Crystal  Space group  Case  Method  Remark  Result
ruthenium aluminide  Pm-3m, #221  free-standing 2.95 nm thick (110) film, 14 atomic layers, with 7.9 O atoms/nm² adsorbed in an ordered layer on the top face  RPBE on rescaled r2SCAN geometries  functionals differ widely on its moments  Fermi-level DOS normalized per conductor atom 0.874 states/(eV atom)
rhodium aluminide  Pm-3m, #221  free-standing 0.42 nm thick (110) film, 2 atomic layers  r²SCAN  -  density of states at the Fermi level 0.529 states/(eV atom)
nickel disilicide  Fm-3m, #225  free-standing 0.93 nm thick (111) film, 9 atomic layers, both faces Si-terminated and cut 0.78 Å above the next Ni layer  r²SCAN  -  density of states at the Fermi level 0.246 states/(eV atom)
cobalt disilicide  Fm-3m, #225  randomly placed Si atoms on Co sites, 5.8 per 100 lattice sites, or 17% of the Co sites  r2SCAN on PBEsol geometries  -  density of states at the Fermi level 0.26 states/(eV atom)
Al1 Pt1  P213, #198  randomly placed Al atoms on Pt sites, 6.2 per 100 lattice sites, or 12% of the Pt sites  r2SCAN on PBEsol geometries  -  density of states at the Fermi level 0.23 states/(eV atom)
aluminum  Fm-3m, #225  free-standing 0.59 nm diameter [111] nanowire, 12 atoms per repeat  PBEsol on rescaled r2SCAN geometries  partly reconstructed from the ideal cut  broadened density of states at the Fermi level (E_F in the band gap) 0.0048 states/(eV atom)
tungsten carbide  P-6m2, #187  free-standing 0.83 nm diameter [10-10] nanowire, 26 atoms per repeat, as W13C13  RPBE on rescaled r2SCAN geometries  -  density of states at the Fermi level 0.417 states/(eV atom)
nickel monoaluminide  Pm-3m, #221  free-standing 0.72 nm thick (100) film, 5 atomic layers, both faces Al-terminated, with 6.1 H atoms/nm² adsorbed in an ordered layer on the top face  PBEsol on rescaled r2SCAN geometries  -  Fermi-level DOS normalized per conductor atom 0.392 states/(eV atom)
IrSi  Pnma  randomly placed interstitial O atoms, 12.0 per 100 lattice sites  GGA-PBEsol  a cell changed shape, which a film might not allow  density of states at the Fermi level 0.26 states/(eV atom)
iridium  Fm-3m, #225  randomly placed P atoms on Ir sites, 12.0 per 100 lattice sites  GGA-PBEsol  many defects may have changed form on relaxing; not fully relaxed  density of states at the Fermi level 0.86 states/(eV atom)
palladium silicide  P-62m, #189  randomly placed Pd vacancies, 3.2 per 100 lattice sites, or 5% of the Pd sites  r2SCAN on PBEsol geometries  -  density of states at the Fermi level 0.19 states/(eV atom)
niobium arsenide  I41md, #109  free-standing 1.18 nm thick (001) film, 8 atomic layers, unlike faces with the top one Nb-terminated, with 8.3 N atoms/nm² adsorbed in an ordered layer on the top face  PBEsol + non-self-consistent spin-orbit coupling on rescaled r2SCAN geometries  -  Fermi-level DOS normalized per conductor atom 0.514 states/(eV atom)
rhodium silicide  P213, #198  free-standing 1.07 nm diameter [110] nanowire, 46 atoms per repeat, as Rh23Si23  PBEsol + non-self-consistent spin-orbit coupling on rescaled r2SCAN geometries  -  density of states at the Fermi level 0.376 states/(eV atom)
amorphous Al3Ta  -  melt-quenched  r2SCAN on PBEsol geometries  a learned potential made the glass  density of states at the Fermi level 0.41 states/(eV atom); energy above the I4/mmm crystal 0.306 eV/atom
Al3Ti  I4/mmm  free-standing 0.69 nm thick (112) film, D022 structure, 3 atomic layers  r²SCAN  magnetic here, unlike the bulk, perhaps spuriously; functionals differ widely on its moments  density of states at the Fermi level 0.448 states/(eV atom)
scandium trialuminide  Pm-3m, #221  free-standing 0.92 nm diameter [100] nanowire, 16 atoms per repeat, as Al12Sc4  RPBE on rescaled r2SCAN geometries  -  density of states at the Fermi level 0.393 states/(eV atom)